First-principles data

[r2SCAN meta-GGA] gallium monophosphide (GaP) (F-43m, No. 216), slip by 1/2[110] on (001), d = 1.36 Å between the atomic planes on either side of the cut (remark: not checked against measurements): unstable stacking fault energy (relaxed only along the normal) = 2793 mJ/m², fraction of the slip at the energy's maximum (relaxed only along the normal) = 0.5, greatest restoring stress (relaxed only along the normal) = 25.81 GPa